Simulation summary

compound	case	method	remark	result
antipolar orthorhombic (Pbca) Hf0.5Zr0.5O2 with Gd on 6.25% of the cation sites and compensating vacancies on 1.56% of the O sites	clamped to the polar phase's (111) plane at -1% biaxial strain, in its own lowest orientation, one quasi-random Hf15Zr15Gd2O63 cell	r2SCAN+rVV10	-	O effective coordination number 3.4; average bond length of O 2.136 Å
yttrium and tantalum co-doped ZrO₂, antipolar orthorhombic phase (Pbca), at 6.25% and 6.25% of cation sites, respectively	Zr₂₈Y₂Ta₂O₆₄ SQS supercell, one configuration, matched to the polar phase's (001) plane at 0% biaxial strain, own lowest-energy orientation	r2SCAN+rVV10	-	O effective coordination number 3.4; average bond length of O 2.143 Å
aluminum and tantalum co-doped HfO₂, antipolar orthorhombic phase (Pbca), at 6.25% and 6.25% of cation sites, respectively	σ = 0, single SQS configuration, Hf₂₈Al₂Ta₂O₆₄	r2SCAN+rVV10	-	O effective coordination number 3.4; average bond length of O 2.112 Å
antipolar Pbca phase of Hf₀.₅Zr₀.₅O₂ with Dy substituted on 6.25% of the cation sites and 1.56% of the O sites vacant for charge compensation	σ = 0, single SQS configuration, Hf₁₅Zr₁₅Dy₂O₆₃	r2SCAN+rVV10	-	O effective coordination number 3.4; average bond length of O 2.142 Å
monoclinic (P21/c) Hf0.5Zr0.5O2 with Ge on 6.25% of the cation sites	clamped to the polar phase's (001) plane at +2% biaxial strain, in its own lowest orientation, one quasi-random Hf15Zr15Ge2O64 cell	r2SCAN+rVV10	-	O effective coordination number 3.3; average bond length of O 2.111 Å
monoclinic (P21/c) Hf0.5Zr0.5O2 with Al on 6.25% of the cation sites and compensating vacancies on 1.56% of the O sites	clamped to the polar phase's (001) plane at +1% biaxial strain, in its own lowest orientation, one quasi-random Hf15Zr15Al2O63 cell	r2SCAN+rVV10	-	O effective coordination number 3.3; average bond length of O 2.106 Å
Hf₀.₅Zr₀.₅O₂ in the monoclinic P21/c phase, Gd substituting on 6.25% of cation sites and F on 3.12% of anion sites	σ = 0, single SQS configuration, Hf₁₅Zr₁₅Gd₂O₆₂F₂	r2SCAN+rVV10	-	O effective coordination number 3.4; average bond length of O 2.140 Å; F effective coordination number 2.8; average bond length of F 2.213 Å
Al–Ge co-doped polar o-phase HfO₂ (Pca2_1) with Al on 12.5% and Ge on 6.25% of cation sites, compensated by vacancies on 3.12% of O sites	σ = 0, single SQS configuration, Hf₂₆Al₄Ge₂O₆₂	r2SCAN+rVV10	the polar phase is strongly distorted	O effective coordination number 3.0; average bond length of O 2.056 Å
Hf₀.₅Zr₀.₅O₂ with the monoclinic P21/c structure and 12.5% cationic substitution by Ti	Hf₁₄Zr₁₄Ti₄O₆₄ SQS supercell, one configuration, matched to the polar phase's (001) plane at +2% biaxial strain, own lowest-energy orientation	r2SCAN+rVV10	-	O effective coordination number 3.4; average bond length of O 2.112 Å
orthorhombic HfO₂ (Pbcn, nonpolar) with cation substitution levels of 3.12% Al and 3.12% Gd and a compensating O-site vacancy fraction of 1.56%	σ = 0, single SQS configuration, Hf₃₀AlGdO₆₃	r2SCAN+rVV10	-	O effective coordination number 2.9; average bond length of O 2.075 Å
P21/c Hf₀.₅Zr₀.₅O₂ with 6.25% of the cations replaced by Y, charge-balanced by O vacancies at 1.56% site concentration	Hf₁₅Zr₁₅Y₂O₆₃ SQS supercell, one configuration, matched to the polar phase's (111) plane at +3% biaxial strain, own lowest-energy orientation	r2SCAN+rVV10	-	O effective coordination number 3.4; average bond length of O 2.135 Å
nonpolar layered hexagonal AlN with its layers held flat and zinc substituting for 8.33% of the cations and oxygen for 8.33% of the anions	σ = 0, single SQS configuration, Al₄₄Zn₄N₄₄O₄	r2SCAN+rVV10	-	O effective coordination number 3.9; average bond length of O 1.961 Å
lanthanum and tantalum co-doped ZrO₂, antipolar orthorhombic phase (Pbca), at 12.5% and 12.5% of cation sites, respectively	σ = 0, single SQS configuration, Zr₂₄La₄Ta₄O₆₄	r2SCAN+rVV10	-	O effective coordination number 3.2; average bond length of O 2.146 Å
(La, Nb) co-doped monoclinic ZrO₂ (P21/c) with 6.25% La and 6.25% Nb on the cation sites	Zr₂₈La₂Nb₂O₆₄ SQS supercell, one configuration, matched to the polar phase's (001) plane at 0% biaxial strain, own lowest-energy orientation	r2SCAN+rVV10	-	O effective coordination number 3.3; average bond length of O 2.141 Å
P21/c Hf₀.₅Zr₀.₅O₂ with 6.25% of the cations replaced by La, charge-balanced by O vacancies at 1.56% site concentration	Hf₁₅Zr₁₅La₂O₆₃ SQS supercell, one configuration, matched to the polar phase's (111) plane at +2% biaxial strain, own lowest-energy orientation	r2SCAN+rVV10	-	O effective coordination number 3.3; average bond length of O 2.135 Å
polar orthorhombic (Pca21) HfO2 with Gd on 12.5% of the cation sites, Ti on 6.25% of the cation sites and compensating vacancies on 3.12% of the O sites	stress-free, one quasi-random Hf26Gd4Ti2O62 cell	r2SCAN+rVV10	the polar phase is strongly distorted	O effective coordination number 3.3; average bond length of O 2.126 Å